First-principles data

Ru diffusion in bulk bcc Mo by DFT-PBEsol (remark: the same calculation in r2SCAN missed its lab check) -> activation energy for diffusion (including any defect formation energy) 3.76 eV